Computed values

At the r2SCAN+rVV10 level, the reaction SiH(NMe2)3 → SiH(NMe2)2* + NMe2* (dissociative adsorption) on clean amorphous InGaZnO₄ surface (cell area 1.16 nm²) (remark: one patch of a glass that a learned potential made) shows a saddle-point distance R(Si···O) of the bond formed in the reaction of 1.70 Å, a saddle-point distance R(N···In) of the bond formed in the reaction of 2.17 Å and a TS bond length of the scissile Si-N bond of 2.51 Å.